Simulation summary

Task: estimate the GFN1-xTB (tight binding) result for AlB5P6 in Amm2 (external pressure of 1.5 GPa).
Answer: volume per atom 16.4 Å³ per atom

Q: What does HSE06@PBE give for willemite-II silicon nitride?
A: The calculated direct band gap is 5.670 eV.
As measured, Si3N4 (γ, spinel, Fd-3m) has a band gap of 5.05 eV.

Q: What does DFT (LDA) give for cadmium metastannate in C2/m (biaxially strained by -1.6% in the (100) plane) (remark: doubtful)?
A: The direction-averaged hole mass mh (harmonic mean) is 0.965 m_0.

Task: estimate the r²SCAN+rVV10 result for NbSi5C6 in P3m1.
Answer: volume per atom 10.9 Å³ per atom

Task: estimate the DFT (r2SCAN) result for TiTaRu2 in P4/mmm.
Answer: density of states N(E) averaged over approximately EF ± 0.2 eV 0.710 states/eV per atom and average Fermi velocity 3.595 10⁵ m/s

Q: What does DFT-PBE give for Nb2TiVO8 in Cm (-0.75% strain applied along the [001] axis)?
A: The magnetic moment is 0.19 μB per atom.

Task: estimate the DFT-PBE result for zincblende Si0.5Ge0.5.
Answer: theoretical density 3.816 g cm⁻³, average nearest-neighbor distance 2.423 angstrom, unit cell dimension a 5.596 angstrom and average distance from the Si site to its 4 nearest neighbors 2.423 angstrom

Q: What does DFT-PBEsol give for LuMn4Al8 in I4/mmm?
A: The volume per atom is 14.1 Å³ per atom.

Task: estimate the DFT (LDA) result for ordered MoSSe0.5Te0.5 in P3m1.
Answer: volume per atom 19.1 Å³ per atom

Task: estimate the DFT-PBEsol result for a 2D form of carbon (uniaxial strain of +2% in the sheet plane, transverse to the shortest primitive vector).
Answer: out-of-plane distance between the outermost atoms 0.000 angstrom

Task: estimate the DFT-PBEsol result for ordered Mg1.5Cd1.5As2 in P-42m.
Answer: volume per atom 24.3 Å³ per atom

Task: estimate the DFT (LDA) result for VNb2CN2 in P-6m2.
Answer: density of states N(E) averaged over approximately EF ± 0.2 eV 0.408 states/eV per atom

Q: What does DFT-PBE give for MgMnSSe in Pmm2 (remark: not the ground state)?
A: The frequency of the lowest Γ-point optical mode (negative values denote imaginary frequencies) is 82.54 cm-1.

Task: estimate the DFT-PBEsol result for Ir7Pt in Cmmm (biaxially strained by +2.4% in the (010) plane).
Answer: volume per atom 14.6 Å³ per atom

Task: estimate the MACE-MPA-0 (machine-learned potential) result for IrCoNiSi6 in I4mm.
Answer: frequency of the lowest Γ-point optical mode (negative values denote imaginary frequencies) 92.00 cm-1

Task: estimate the DFT-PBE result for GeSi2O6 in C2 (+3% strain applied along the [100] axis).
Answer: longest center-to-vertex distance in the Ge coordination polyhedron 1.757 angstrom and mean ε_trans -0.559 %

Q: What does MACE-MPA-0 (machine-learned potential) give for CaPbGe2O6 in P4/mmm?
A: The formation energy is -1.88 eV/atom.

Task: estimate the PBE+U result for EuPt2Sn3 in Cmcm.
Answer: formation energy -0.50 eV/atom

Task: estimate the rVV10 result for SnReS4 in P2/m.
Answer: density of states N(E) averaged over approximately EF ± 0.2 eV 0.616 states/eV per atom

Task: estimate the DFT (r2SCAN) result for a sheet of FeSe (remark: doubtful).
Answer: WF 4.53 eV

Q: What does DFT-PBE give for Cu2SiPAs in P4mm?
A: The volume per atom is 16.6 Å³ per atom.

Q: What does DFT-PBEsol give for WTi3Si4 in Pm (-0.5% strain applied along the [100] axis)?
A: The longest center-to-vertex distance in the Si coordination polyhedron is 2.716 angstrom and the mean ε_trans is 0.137 %.

Task: estimate the MACE-MPA-0 (machine-learned potential) result for IrPtO4 in Pmmm (biaxially strained by -0.5% in the (001) plane).
Answer: E_strained − E_unstrained 0.899 meV/atom and avg. in-plane stress (+ = tension) -2.602 GPa

Task: estimate the HSE06@PBE result for h-boron nitride in P63/mmc (external pressure of 1 GPa).
Answer: calculated band-gap energy 4.63 eV
Experiment gives BN (hexagonal, P63/mmc) at ambient pressure a band gap of 5.8 eV (298 K).

Q: What does SevenNet-0 (machine-learned potential) give for Ti2Ta2NbIr5 in P4/mmm?
A: The K0 is 254 GPa.

Q: What does DFT-PBE give for hafnium orthosilicate in F-43m?
A: The formation energy is -2.97 eV/atom.
In experiments on HfSiO4 (hafnon (zircon structure), I41/amd), the formation enthalpy is -2050.6 kJ/mol (298 K, drop solution calorimetry).

Task: estimate the rev-vdW-DF2 result for ordered Sn0.5Ge0.5O in P4/nmm (biaxially strained by +3% in the (001) plane) (remark: without LO-TO splitting).
Answer: ω_max(Γ) 493 cm-1

Task: estimate the DFT-PBEsol result for ordered Hg0.8Zn0.2Se in R3m (biaxially strained by -0.5% in the (0001) plane).
Answer: E_strained − E_unstrained 0.401 meV/atom and avg. in-plane stress (+ = tension) -0.422 GPa

Q: What does DFT-PBE give for CoCu2Au3In6 in P2/m?
A: The calculated band-gap energy is 0.00 eV.

Q: What does PBE+D3(BJ) give for LiYPCl in R3m?
A: The calculated direct band gap is 2.301 eV.

Q: What does DFT (r2SCAN) give for cadmium manganite in I41/a (remark: not the ground state)?
A: The formation energy is -1.89 eV/atom.

Q: What does DFT-PBEsol give for Be3ZnO3Se in Pm?
A: The average distance from the Se site to its 4 nearest neighbors is 2.255 angstrom.